Q: What does RPBE//rev-vdW-DF2 give for the reaction Rh(EtCp)(cod)* + O* → Rh(cyclo[C(CHCH3)CHCHCHCH])(cod)* + OH* on Rh(211) precovered with 7.9 O per nm² (1.78 nm² cell, cod: 1,5-cyclooctadiene) (remark: the layer rearranges into a higher form than its reference, and a lower one may exist)?
A: The activation energy relative to the separately adsorbed reactants is 2.58 eV.

Q: What does RPBE//rev-vdW-DF2 give for the elementary step MoF2* + H* → MoF* + HF* on Mo(321)?
A: The activation energy relative to the separately adsorbed reactants is 1.86 eV.

Task: estimate the RPBE//rev-vdW-DF2 result for the reaction TiCp(NH)Cl3* + H* → TiCp(NH)Cl2* + HCl* on N/Ti-terminated TiN(100) (remark: a reactant or product has no intact minimum).
Answer: activation energy relative to the separately adsorbed reactants 1.66 eV

Q: What does optB88-vdW//rev-vdW-DF2 give for the Langmuir–Hinshelwood step between Ir(hfac)* and H* forming Ir* and Hhfac* on Ir(100) (Hhfac: hexafluoroacetylacetone (enol), hfac: hexafluoroacetylacetonate) (remark: the same calculation in rev-vdW-DF2 missed its lab check; only an estimate, as no saddle converged)?
A: The activation energy relative to the separately adsorbed reactants is 1.13 eV.

Task: estimate the rev-vdW-DF2 result for the reaction Ru(Me-amd)2(CO)2* + O* → Ru(Me-amd)2(CO)* + CO2* on Ru(0001) precovered with 7.5 O per nm² (1.59 nm² cell, Me-amd: N,N'-dimethylacetamidinate) (remark: this method missed its lab check on clean surfaces' barriers; the barrier may be far too high, as the path may not begin at the reactant's lowest pose; the barrier may be too low, as DFT didn't follow the whole path; DFT didn't follow the whole path).
Answer: activation energy relative to the separately adsorbed reactants 1.89 eV

Task: estimate the RPBE//rev-vdW-DF2 result for the reaction Ti(CH3CH(CH3)O)4* + H* → Ti(CH3CH(CH3)O)3* + CH3CH(CH3)OH* on Si/Ti-terminated C54-TiSi2(131) (axes a < b < c) (remark: the saddle is only one stage's, and another may be higher; DFT didn't follow the whole path).
Answer: activation energy relative to the separately adsorbed reactants 1.45 eV

Task: estimate the r2SCAN+rVV10//rev-vdW-DF2 result for Al(CH3CH(CH2)CH3)2* + NiCl2* → Al(CH3CH(CH2)CH3)2Cl* + NiCl* on the Al-terminated Ni2Al3(10-11) surface (remark: the same calculation in rev-vdW-DF2 missed its lab check; a lower path, on which other bonds change too, may exist).
Answer: activation energy relative to the separately adsorbed reactants 1.12 eV

Task: estimate the rev-vdW-DF2 result for the reaction NiCl2* + Al* → AlCl* + NiCl* on Ni(111) (remark: this method missed its lab check; the saddle is only one stage's, and another may be higher; a lower minimum lies just before the saddle; DFT didn't follow the whole path; the top lies below the separated reactants or products).
Answer: activation energy relative to the separately adsorbed reactants -0.14 eV